When the (0 0 1) facet of rock salt AgCl in Fm-3m (film thickness 16.9 Å) is calculated with HSE06@PBE, the ionization potential is 6.71 eV. Experiment gives AgCl (Fm-3m) an ionisation energy of 7.55 eV (UPS). When Ba2CaPbO in P4/mmm is calculated with revPBE+D3(BJ) (remark: doubtful: the cell and its end members may not have kept one structure), the energy of mixing from Ba3PbO and Ca3PbO in the Pm-3m structure is 75.81 meV/atom. We ran PBEsol on PbSb2O6 in P-31m (remark: doubtful: it includes the strain energy of another functional's geometry) and found that its formation energy is -1.52 eV per atom. We ran PBEsol on the (11-20) facet of In2AlSb3 in P3m1 (film thickness 4.5 Å) and found that its theoretical band gap is 1.17 eV. We ran PBE0@PBE on a two-dimensional crystal of ordered In0.5Ga0.5S in R3m (thickness of 4 layers) (remark: doubtful) and found that its ionization potential is 6.98 eV. We ran LDA on the (1 0 0) facet of ThCr2Si2-type LaPd2As2 (film thickness 6.4 Å) (remark: doubtful) and found that its density of states within about 0.2 eV of the Fermi level is 0.504 states/eV per atom. We ran PBEsol on Ga replacing Al (Ga_Al) in AlVC2 in R3m (1 out of 7) (remark: doubtful) and found that its mean distance from the doped site to its 4 nearest neighbours is 2.022 Å. We ran PBE on ordered Mg0.25Zn0.75 in P63/mmc and found that its density of states within about 0.4 eV of the Fermi level is 0.269 states/eV per atom.